{"compound": "amorphous Ga-Zn oxide (Ga:Zn = 2:1)", "system": "O atom (bonded to 2 Ga and 1 Zn; 3.73 Å from the defect) at interstitial H (charge -1; as a hydroxyl; nearest metals Ga at 2.4 Å, Zn at 2.5 Å, Zn at 3.1 Å, Ga at 3.1 Å and Zn at 3.2 Å)", "method": "r²SCAN", "remark": "not checked against measurements; a learned potential made the glass; it may ionize in a larger cell; metals trap two of the electrons; without the cell's charged background, about 0.2 eV higher per unit of positive charge; with the core hole its sign may differ", "O 1s binding energy shift in the initial-state approximation, relative to the O mean in the pristine film [eV]": 0.18, "initial-state O 1s core-level binding energy shift relative to the same atom in the defect-free structure [eV]": -0.17}
{"compound": "amorphous In-Zn oxide (In:Zn = 1:2)", "system": "O atom (bonded to 2 In and 2 Zn; 3.60 Å from the defect) at interstitial H (charge +1; as a hydroxyl; nearest metals Zn at 2.5 Å, Zn at 2.6 Å, Zn at 2.6 Å, Zn at 2.7 Å and Zn at 2.9 Å)", "method": "r²SCAN", "remark": "not checked against measurements; a learned potential made the glass; without the cell's charged background, about 0.2 eV higher per unit of positive charge; with the core hole its sign may differ", "O 1s binding energy shift in the initial-state approximation, relative to the O mean in the pristine film [eV]": 0.33, "initial-state O 1s core-level binding energy shift relative to the same atom in the defect-free structure [eV]": 0.11}
{"compound": "non-crystalline In-Ga oxide of metal composition In:Ga = 1:5", "system": "O atom (bonded to 3 Ga; 4.00 Å from the defect) at an O vacancy (charge 0; the missing O was bonded to 2 In and 2 Ga; nearest metals Ga at 1.0 Å, Ga at 2.2 Å, In at 2.2 Å, In at 2.8 Å and Ga at 3.2 Å)", "method": "r²SCAN", "remark": "not checked against measurements; a learned potential made the glass; with the core hole its sign may differ", "O 1s binding energy shift in the initial-state approximation, relative to the O mean in the pristine film [eV]": 0.56, "initial-state O 1s core-level binding energy shift relative to the same atom in the defect-free structure [eV]": 0.44}
{"compound": "amorphous In-Zn oxide (In:Zn = 1:1)", "system": "O atom (bonded to 3 In and 1 Zn; 3.99 Å from the defect) at interstitial H (charge +1; as a hydroxyl; nearest metals In at 2.6 Å, Zn at 2.6 Å, In at 2.6 Å, In at 2.7 Å and In at 3.2 Å)", "method": "r²SCAN", "remark": "not checked against measurements; a learned potential made the glass; without the cell's charged background, about 0.2 eV higher per unit of positive charge; with the core hole its sign may differ", "O 1s binding energy shift in the initial-state approximation, relative to the O mean in the pristine film [eV]": 0.13, "initial-state O 1s core-level binding energy shift relative to the same atom in the defect-free structure [eV]": -0.02}
{"compound": "a-InGaZnO (In:Ga:Zn = 2:1:1)", "system": "O atom (bonded to 2 In and 1 Ga; to 3 In and 1 Ga without the defect; 3.45 Å from the defect) at an O vacancy with one H 2.3 Å away (charge -1; as H on metal; the missing O was bonded to 1 In and 2 Ga; the metals nearest to the vacant site are Ga at 1.7 Å, In at 1.7 Å, Ga at 2.2 Å, Zn at 3.2 Å and In at 3.2 Å)", "method": "r²SCAN", "remark": "not checked against measurements; a learned potential made the glass; it may ionize in a larger cell; metals trap two of the electrons, and in HSE06 such forms are almost never as stable as charge +1; without the cell's charged background, about 0.2 eV higher per unit of positive charge; with the core hole its sign may differ", "O 1s binding energy shift in the initial-state approximation, relative to the O mean in the pristine film [eV]": -0.26, "initial-state O 1s core-level binding energy shift relative to the same atom in the defect-free structure [eV]": -0.07}
{"compound": "a-InGaZnO (In:Ga:Zn = 1:2:1)", "system": "O atom (bonded to 1 In and 2 Ga; 3.61 Å from the defect) at interstitial H (charge +1; as a hydroxyl; nearest metals Ga at 2.4 Å, Ga at 2.8 Å, Ga at 2.8 Å, Zn at 2.8 Å and Ga at 2.9 Å)", "method": "r²SCAN", "remark": "not checked against measurements; a learned potential made the glass; includes a lasting rearrangement of the glass; without the cell's charged background, about 0.2 eV higher per unit of positive charge; with the core hole its sign may differ", "O 1s binding energy shift in the initial-state approximation, relative to the O mean in the pristine film [eV]": 0.04, "initial-state O 1s core-level binding energy shift relative to the same atom in the defect-free structure [eV]": 0.05}
{"compound": "non-crystalline In-Ga oxide of metal composition In:Ga = 1:2", "system": "O atom (bonded to 2 In and 2 Ga; 3.21 Å from the defect) at an O vacancy holding one H (charge +1; as H on metal; the missing O was bonded to 3 Ga; nearest metals Ga at 1.7 Å, Ga at 1.9 Å, Ga at 2.2 Å, In at 3.2 Å and Ga at 3.7 Å)", "method": "r²SCAN", "remark": "not checked against measurements; a learned potential made the glass; includes a lasting rearrangement of the glass; without the cell's charged background, about 0.2 eV higher per unit of positive charge; with the core hole its sign may differ", "O 1s binding energy shift in the initial-state approximation, relative to the O mean in the pristine film [eV]": 0.80, "initial-state O 1s core-level binding energy shift relative to the same atom in the defect-free structure [eV]": -0.10}
{"compound": "amorphous In-Ga-Zn oxide (In:Ga:Zn = 1:4:1)", "system": "O atom (bonded to 1 In, 2 Ga and 1 Zn; 3.83 Å from the defect) at an O vacancy holding two H (charge +2; as one H on metal and a hydroxyl; the missing O was bonded to 1 In, 1 Ga and 1 Zn; nearest metals Ga at 2.1 Å, Zn at 2.2 Å, In at 2.7 Å, Ga at 2.8 Å and Zn at 3.1 Å)", "method": "r²SCAN", "remark": "not checked against measurements; a learned potential made the glass; without the cell's charged background, about 0.2 eV higher per unit of positive charge; with the core hole its sign may differ", "O 1s binding energy shift in the initial-state approximation, relative to the O mean in the pristine film [eV]": 0.12, "initial-state O 1s core-level binding energy shift relative to the same atom in the defect-free structure [eV]": 0.01}
{"compound": "non-crystalline Ga-Zn oxide of metal composition Ga:Zn = 1:5", "system": "O atom (bonded to 2 Ga and 2 Zn; 2.67 Å from the defect) at an O vacancy holding one H (charge -1; as H on metal; the missing O was bonded to 1 Ga and 3 Zn; nearest metals Ga at 1.6 Å, Zn at 1.7 Å, Zn at 2.1 Å, Zn at 2.2 Å and Zn at 3.0 Å)", "method": "r²SCAN", "remark": "not checked against measurements; a learned potential made the glass; it may ionize in a larger cell; metals trap two of the electrons, and in HSE06 such forms are almost never as stable as charge +1; without the cell's charged background, about 0.2 eV higher per unit of positive charge; with the core hole its sign may differ", "O 1s binding energy shift in the initial-state approximation, relative to the O mean in the pristine film [eV]": 0.65, "initial-state O 1s core-level binding energy shift relative to the same atom in the defect-free structure [eV]": -0.12}
{"compound": "a-InGaZnO (In:Ga:Zn = 5:1:6)", "system": "O atom (bonded to 2 In and 1 Zn; 2.63 Å from the defect) at interstitial H (charge -1; as a hydroxyl; nearest metals Zn at 2.5 Å, Zn at 2.6 Å, Ga at 2.7 Å, In at 2.7 Å and In at 2.8 Å)", "method": "r²SCAN", "remark": "not checked against measurements; a learned potential made the glass; it may ionize in a larger cell; metals trap two of the electrons, and in HSE06 such forms are almost never as stable as charge +1; includes a lasting rearrangement of the glass; without the cell's charged background, about 0.2 eV higher per unit of positive charge; with the core hole its sign may differ", "O 1s binding energy shift in the initial-state approximation, relative to the O mean in the pristine film [eV]": 0.00, "initial-state O 1s core-level binding energy shift relative to the same atom in the defect-free structure [eV]": 0.16}
{"compound": "non-crystalline In-Zn oxide of metal composition In:Zn = 1:3", "system": "O atom (bonded to 4 Zn; 3.88 Å from the defect) at an O vacancy holding one H (charge -1; as H on metal; the missing O was bonded to 3 In and 1 Zn; nearest metals In at 1.6 Å, In at 2.0 Å, Zn at 2.3 Å, In at 2.7 Å and In at 3.6 Å)", "method": "r²SCAN", "remark": "not checked against measurements; a learned potential made the glass; it may ionize in a larger cell; metals trap two of the electrons, and in HSE06 such forms are almost never as stable as charge +1; without the cell's charged background, about 0.2 eV higher per unit of positive charge; with the core hole its sign may differ", "O 1s binding energy shift in the initial-state approximation, relative to the O mean in the pristine film [eV]": -0.23, "initial-state O 1s core-level binding energy shift relative to the same atom in the defect-free structure [eV]": -0.05}
{"compound": "non-crystalline In-Ga oxide of metal composition In:Ga = 2:1", "system": "O atom (bonded to 3 In and 1 Ga; to 2 In and 1 Ga without the defect; 3.05 Å from the defect) at an O vacancy holding two H (charge +2; as one H on metal and a hydroxyl; the missing O was bonded to 2 In and 2 Ga; nearest metals Ga at 1.8 Å, Ga at 1.9 Å, In at 2.7 Å, In at 3.2 Å and Ga at 3.5 Å)", "method": "r²SCAN", "remark": "not checked against measurements; a learned potential made the glass; includes a lasting rearrangement of the glass; without the cell's charged background, about 0.2 eV higher per unit of positive charge; with the core hole its sign may differ", "O 1s binding energy shift in the initial-state approximation, relative to the O mean in the pristine film [eV]": 0.68, "initial-state O 1s core-level binding energy shift relative to the same atom in the defect-free structure [eV]": 0.25}
{"compound": "a-InGaZnO (In:Ga:Zn = 1:1:2)", "system": "O atom (bonded to 1 Ga and 3 Zn; to 1 Ga and 2 Zn without the defect; 2.44 Å from the defect) at an O vacancy with one H 2.4 Å away (charge -1; as H on metal; the missing O was bonded to 1 In, 1 Ga and 2 Zn; the metals nearest to the vacant site are Zn at 1.5 Å, Zn at 1.6 Å, In at 2.0 Å, Ga at 3.0 Å and Ga at 3.6 Å)", "method": "r²SCAN", "remark": "not checked against measurements; a learned potential made the glass; it may ionize in a larger cell; metals trap two of the electrons, and in HSE06 such forms are almost never as stable as charge +1; includes a lasting rearrangement of the glass; without the cell's charged background, about 0.2 eV higher per unit of positive charge; with the core hole its sign may differ", "O 1s binding energy shift in the initial-state approximation, relative to the O mean in the pristine film [eV]": -0.04, "initial-state O 1s core-level binding energy shift relative to the same atom in the defect-free structure [eV]": -0.22}
{"compound": "amorphous Ga-Zn oxide (Ga:Zn = 1:2)", "system": "O atom (bonded to 1 Ga and 3 Zn; 2.97 Å from the defect) at an O vacancy (charge 0; the missing O was bonded to 1 Ga and 2 Zn; nearest metals Zn at 1.3 Å, Ga at 1.6 Å, Zn at 1.7 Å, Zn at 3.4 Å and Ga at 3.5 Å)", "method": "r²SCAN", "remark": "not checked against measurements; a learned potential made the glass; with the core hole its sign may differ", "O 1s binding energy shift in the initial-state approximation, relative to the O mean in the pristine film [eV]": 0.07, "initial-state O 1s core-level binding energy shift relative to the same atom in the defect-free structure [eV]": -0.10}
{"compound": "a-InGaZnO (In:Ga:Zn = 1:3:6)", "system": "O atom (bonded to 2 Ga and 2 Zn; to 2 Ga and 1 Zn without the defect; 3.83 Å from the defect) at an O vacancy (charge +2; the missing O was bonded to 1 In and 3 Zn; nearest metals Zn at 2.2 Å, Zn at 2.2 Å, Zn at 2.3 Å, In at 2.4 Å and Zn at 3.0 Å)", "method": "r²SCAN", "remark": "not checked against measurements; a learned potential made the glass; includes a lasting rearrangement of the glass; without the cell's charged background, about 0.2 eV higher per unit of positive charge; with the core hole its sign may differ", "O 1s binding energy shift in the initial-state approximation, relative to the O mean in the pristine film [eV]": 0.35, "initial-state O 1s core-level binding energy shift relative to the same atom in the defect-free structure [eV]": -0.09}
{"compound": "a-InGaZnO (In:Ga:Zn = 2:1:3)", "system": "O atom (bonded to 2 In, 1 Ga and 1 Zn; 3.01 Å from the defect) at an O vacancy (charge +2; the missing O was bonded to 2 In and 2 Zn; nearest metals Zn at 2.1 Å, In at 2.3 Å, In at 2.3 Å, Zn at 2.4 Å and Zn at 3.5 Å)", "method": "r²SCAN", "remark": "not checked against measurements; a learned potential made the glass; without the cell's charged background, about 0.2 eV higher per unit of positive charge; with the core hole its sign may differ", "O 1s binding energy shift in the initial-state approximation, relative to the O mean in the pristine film [eV]": 0.27, "initial-state O 1s core-level binding energy shift relative to the same atom in the defect-free structure [eV]": 0.57}